Computed values

* NaGaGe₂O₆ pyroxene: r2SCAN meta-GGA lattice thermal conductivity along the most conductive direction at 300 K (BTE, r2SCAN) 4.68 W m⁻¹ K⁻¹
* Nd₄SbTe₃ (Cmmm, orthorhombic): r²SCAN+rVV10 bulk modulus B 63 GPa
* Sc4C2S (R-3m): r2SCAN meta-GGA (remark: the magnetic order is undecided) net magnetization 0.05 μB/atom
* PbY₂O₂ (I4/mmm, tetragonal): r²SCAN+rVV10 enthalpy of formation -2.84 eV per atom
* Cu2CoSiO5 (P21): r²SCAN+U bulk modulus B 126 GPa
* Sr3CaIrO6 (R-3c), (11-20) surface: r2SCAN meta-GGA surface energy 0.97 J m-2
* LiNbO3-type MgTiO3 (R3c), (11-20) surface: r2SCAN meta-GGA surface energy 1.55 J m-2
* strontium arsenate (R-3m, rhombohedral): r2SCAN meta-GGA shear elastic modulus 44 GPa, Young modulus 115 GPa
* PbTa2O6 (C2/c): r2SCAN meta-GGA lattice thermal conductivity along the most conductive direction at 300 K (BTE, r2SCAN) 5.25 W m⁻¹ K⁻¹
* (110) Hf₃Si₂ surface (P4/mbm, tetragonal): r2SCAN meta-GGA surface energy 2.41 J m-2
* Ca2DyTaO6 (P21/c): r²SCANh optical permittivity ε_opt 3.91, lowest optical phonon frequency ω_opt(Γ) 73 cm⁻¹, max. Gamma-point phonon frequency (incl. LO/TO splitting) 804 cm⁻¹
* CdInSbTe (R3m, rhombohedral): r²SCAN+rVV10 volumetric mass density 5.70 g/cm3, signed distance to the hull of all other phases (positive above) 17 meV atom⁻¹, crystal binding energy relative to isolated atoms 2.66 eV per atom
* Sc₃AlO (Pm-3m, cubic): r²SCAN with the coupling to phonons linear specific heat coefficient γ_el (r2SCAN, incl. any SOC correction) 10.64 mJ/(mol K²)
* (10-12) Zr₅Sb₃S surface (P6₃/mcm, hexagonal): DFT (PBEsol) WF 3.61 eV
* Cd₅TeS₄ (I-4m2, tetragonal): r²SCAN+rVV10 shear elastic modulus 15 GPa, Young modulus 41 GPa
* NdRe₂Fe₁₀ (Immm, orthorhombic): r2SCAN meta-GGA volumetric mass density 10.02 g/cm3, signed distance to the hull of all other phases (positive above) 65 meV atom⁻¹, density of states at the Fermi level 0.76 per eV per atom